Simulation summary

EuBi3O4Cl3 [I4mm] by r2SCAN+rVV10 => ΔEf -1.87 eV atom⁻¹
sodium lanthanum uranium sulfide NaLaUS4 [Imma] by r2SCAN+rVV10 => ΔEf -1.93 eV atom⁻¹
calcium cobalt rhodium germanide CaCoRhGe2 [I-4m2] by r²SCAN => ΔEf -0.61 eV atom⁻¹
strontium zirconium palladium arsenide Sr2ZrPd3As4 [P-4m2] by r²SCAN => ΔEf -0.96 eV atom⁻¹